DFT results

Zn2KAsH2 (P21/m, monoclinic) / DFT-r2SCAN / heat of formation: -0.3 eV atom⁻¹
C12H9Br2NO2S (P-1, triclinic) / r²SCAN+rVV10 / C44: 10.2 GPa / C55: 4.9 GPa / C66: 4.2 GPa / C14: -2.6 GPa / C15: 0.6 GPa / C16: -2.2 GPa
ZnCrRhO4 (Imma) / DFT-HSE06 / max. abs. magnetic moment per Cr atom (within atomic spheres): 2.47 μ_B
Cu2BiPrO2Se2 (P4mm, tetragonal) / DFT-r2SCAN / Bi-site Vzz: -14.4 ×10²¹ V/m² / η of the EFG at Bi: 0.00 / magnitude of the Bi quadrupole coupling constant: 147 MHz / max. NQR freq. (Bi): 24.4 MHz / Cu-site Vzz: 1.22 ×10²¹ V/m² / η of the EFG at Cu: 0.92
C12H11IO (P-1) / r²SCAN+rVV10 shifted to the HSE06 gap / refractive index n (λ → ∞): 1.80 / high-frequency dielectric constant ε∞: 3.23 / index of refraction at 589 nm: 1.84 / birefringence Δn at long wavelengths: 0.130 / double refraction for 589 nm light: 0.148 / Abbe number Vd: 27
In2Mg6Ac (P4/mmm, tetragonal) / DFT-r2SCAN / reflectivity at 450 nm: 74 % / reflectivity at 550 nm: 71 % / reflectivity at 633 nm: 73 % / reflectivity at 650 nm: 73 %
Ta2VFe3 (P63/mmc) / DFT-r2SCAN / logarithmic volume derivative of the magnetic moment: 1.39 / incompressibility K: 203 GPa
CsICl2 (R-3m) / r²SCAN+rVV10 / average Bader volume of Cs: 36.8 Å3 / average Bader volume of I: 38.9 Å3 / average Bader volume of Cl: 30.7 Å3
OsTbB4 (Pbam, orthorhombic) / DFT-r2SCAN / absorption cross section per unit volume of a small sphere in water from 400 to 700 nm: 10 μm²/μm³ / absorption cross section per unit volume of a small sphere in water from 700 to 1350 nm: 6.8 μm²/μm³
Zn5PtSc6 (Cmmm, orthorhombic) / DFT-r2SCAN / C11: 172 GPa / C12: 27.9 GPa / C13: 71.9 GPa / C22: 175 GPa / C23: 69.8 GPa / C33: 134 GPa
Ta2AgF11 (Ibam, orthorhombic) / DFT-HSE06 / computed lowest direct bandgap: 4.75 eV / computed Eg (with SOC): 4.46 eV / computed spin-orbit-corrected direct band-gap energy: 4.50 eV
BaPdAu2 (R-3m) / DFT-r2SCAN / computed Eg (with SOC): 0.00 eV